First-principles data

compound & space group & case & theory & remark & calculated band gap [eV] \\
\hline
ScInS$_{3}$ & P2$_{1}$/m & 2D slab, number of layers: 2 & HSE06+D3 & - & 2.99 \\
Rb$_{2}$HOBr & P2$_{1}$/m & (0 1 0) face, 6.6 Å thick film & DFT-PBEsol & - & 2.93 \\
Zr$_{3}$Cr$_{2}$N$_{5}$ & C2/m & - & DFT-r2SCAN & - & 0.00 \\
NiHfAs$_{2}$ & - & (001) slab, thickness: approx. 13 Å, indexing: ordered cell, substitution: Sb for outermost As & DFT-HSE06 & - & 0.00 \\
V$_{3}$SnGe$_{5}$ & C2 & - & DFT-PBEsol & - & 0.00 \\
La$_{4}$Ti$_{2}$Zn$_{2}$Bi$_{3}$AsO$_{4}$ & Fmm2 & - & DFT-r2SCAN & - & 0.00 \\
CaAlSiH & P3m1 & (11-20) surface, 10.3 Å film & TASK & - & 1.15 \\
CuCoS$_{2}$ & R-3m & (11-20) face, 11.6 Å thick film & DFT-HSE06 & - & 1.34 \\
LaCuO3 & P21/c & (100) surface, 12.8 Å film & DFT-HSE06 & - & 2.82 \\
BiSbSeTe$_{2}$ & Cm & 2D slab, number of layers: 2 & vdW-DF & - & 0.60 \\
Sr$_{2}$NiCu$_{3}$Si$_{2}$ & P3m1 & - & DFT-r2SCAN & - & 0.00 \\
Pd$_{4}$Ni$_{5}$ & I4/mmm & - & HISS & - & 0.00 \\
SrRhCoSi2 & I-4m2 & (100) surface, 4.0 Å film & DFT-r2SCAN & - & 0.00 \\
Hg$_{2}$Zn$_{3}$S$_{4}$Se & Cm & (0 1 0) face, 5.9 Å thick film & r²SCAN+D4 & - & 1.91 \\
LiGaSi$_{2}$O$_{6}$ & C2/c & (0 0 1) face, 9.9 Å thick film & DFT-HSE06 & - & 4.05 \\
HgCu$_{2}$SbS$_{4}$ & Fmm2 & - & DFT-PBEsol & - & 0.00 \\
HfTiNiSi2 & Pmc21 & - & DFT-r2SCAN & - & 0.00 \\
Zr2C & - & (001) film, about 9 Å thick, with V for the outermost Zr & HISS & - & 0.00 \\
In5GaAl2N2P6 & Cm & - & DFT-PBEsol & - & 0.00 \\
Al$_{3}$InPAsSb$_{2}$ & Amm2 & - & DFT-HSE06 & - & 1.01 \\
Cu$_{2}$GaBSe$_{4}$ & Ama2 & - & DFT-r2SCAN & - & 0.00 \\
Li$_{2}$SrSnSe$_{4}$ & I-42m & (1 0 0) face, 3.5 Å thick film & HISS+SOC & - & 3.12 \\
KHO & P2$_{1}$/c & (0 1 0) face, 5.9 Å thick film & DFT-HSE06 & - & 4.22 \\
Pt$_{5}$Se$_{2}$S$_{2}$ & Pc & - & MS-PBEl & - & 0.00 \\
BaCuBSe$_{3}$ & C2/m & (1 0 0) face, 15.4 Å thick film & HSE12s+SOC & doubtful: the cells may differ in a second way, such as a distortion that only some of them made, so their differences needn't come from the stated change & 1.33 \\
ZrP2O6F2 & P-3m1 & - & HSE06+D3 & - & 6.09 \\
LaNiCuSi$_{2}$ & I-4m2 & (1 0 0) face, 8.2 Å thick film & DFT-PBEsol & - & 0.00 \\
SiSSe & P2$_{1}$/c & 2D slab, number of layers: 2 & HISS & - & 4.37 \\
Sc2GaSn3 & I41/amd & (001) surface, 15.1 Å film & HISS & - & 0.00 \\
BaSr$_{2}$RhO$_{5}$ & Immm & - & DFT-PBEsol & - & 0.00 \\
TaAl$_{6}$ & - & (101) slab, approximately 8 Å thick, {771} in cubic notation, with gallium replacing the outermost aluminum & DFT-HSE06 & - & 0.00 \\
La$_{4}$MgIn$_{3}$ & R-3m & - & vdW-DF-cx & - & 0.00 \\